DFT results

Ba2MgAg3Sb4 (space group P-4m2)
functional: r2SCAN+rVV10
enthalpy of formation: -0.7 eV per atom